Computed values

monoclinic ordered W$_{0.75}$Mo$_{0.25}$SeTe (space group Pm, #6)
functional: r2SCAN+rVV10
DOS near E$_F$ (about ±0.4 eV): 0.245 states/eV per atom

tetragonal Cr$_8$Ru (space group I4/mmm, #139), V$_{\mathrm{Cr}}^{0}$ (8-fold site), 27-atom supercell, Ru-rich conditions
functional: MACE-MPA-0 (machine-learned potential)
defect formation energy: 2.86 eV